Calculated properties

- NbIrGe (space group P-6m2): HSE Debye temperature (elastic) 389.5 K